1. SrIr$_2$Si$_2$ in I4/mmm: PBEsol lowest optical-branch frequency at the BZ center (negative for an imaginary mode) 131.9 1/cm
2. Zr$_2$VN$_2$ in C2/m: MACE-MPA-0 (machine-learned potential) lowest optical-branch frequency at the BZ center (negative for an imaginary mode) 121.6 1/cm
3. La$_6$Sn$_3$O$_2$ in I4/mmm: SevenNet-0 (machine-learned potential) lowest optical-branch frequency at the BZ center (negative for an imaginary mode) 31.86 1/cm
4. InSeO3F in P2_1/m: PBEsol lowest optical-branch frequency at the BZ center (negative for an imaginary mode) 26.15 1/cm
5. ZrCuGaSe$_3$ in Cmcm: PET-OMAD-S (machine-learned potential) lowest optical-branch frequency at the BZ center (negative for an imaginary mode) 29.85 1/cm
6. Sc$_2$SnO$_2$ in I4/mmm: rVV10 lowest optical-branch frequency at the BZ center (negative for an imaginary mode) 57.96 1/cm
7. K$_2$HSBr in P2$_1$/m: MACE-MPA-0 (machine-learned potential) lowest optical-branch frequency at the BZ center (negative for an imaginary mode) 35.74 1/cm
8. ScNi$_2$Ge$_2$ in I4/mmm: PBEsol lowest optical-branch frequency at the BZ center (negative for an imaginary mode) 99.78 1/cm
9. V$_5$Al$_4$ in I4/mmm: PBEsol lowest optical-branch frequency at the BZ center (negative for an imaginary mode) 149.5 1/cm
10. SrZnSn$_2$ in P2$_1$/m: WC lowest optical-branch frequency at the BZ center (negative for an imaginary mode) 52.24 1/cm
11. Ga$_4$SeS$_3$ in C2/m: rVV10 lowest optical-branch frequency at the BZ center (negative for an imaginary mode) 49.68 1/cm
12. MgAgCu$_2$ in I$\bar{4}$m2: PBEsol lowest optical-branch frequency at the BZ center (negative for an imaginary mode) 109.8 1/cm
13. Au$_2$Cu$_3$InSn$_6$ in P$\bar{3}$m1: PBEsol lowest optical-branch frequency at the BZ center (negative for an imaginary mode) 34.25 1/cm
14. CsLi$_2$Sb in Pmmn: PBEsol lowest optical-branch frequency at the BZ center (negative for an imaginary mode) 32.81 1/cm
15. Ti2Pt2GaSb in I-42d: PET-OMat-S+D3(BJ) (machine-learned potential) lowest optical-branch frequency at the BZ center (negative for an imaginary mode) 90.92 1/cm
16. Hf$_3$S$_2$SeTe$_3$ in P31m: optB88-vdW lowest optical-branch frequency at the BZ center (negative for an imaginary mode) 57.29 1/cm